DFT results

AlSiAsTe (space group F-43m) by hybrid DFT (HSE06) → net magnetization 0.00 μB per atom
BaCo₂NbN₃ (space group P2₁/c, no. 14) by hybrid DFT (HSE06) → net magnetization 0.00 μB per atom
In2NbO3 (space group Cmcm) by DFT (r2SCAN) → net magnetization 0.00 μB per atom
TiTaNb₄Mn₉Sn₅ (space group I4̄, no. 82) by DFT (r2SCAN) → net magnetization 1.27 μB per atom
Sn₂O (space group P4₂/mcm, no. 132) by r2SCAN+rVV10 → net magnetization 0.00 μB per atom
Sc₃GaO₄ (space group P4/mmm, no. 123) by DFT (r2SCAN) → net magnetization 0.00 μB per atom
inverse perovskite Sc₃AlN by SCAN → net magnetization 0.00 μB per atom
BaNdCo₂ (space group R3m, no. 160) by DFT (r2SCAN) (remark: 4f moments left out) → net magnetization 0.00 μB per atom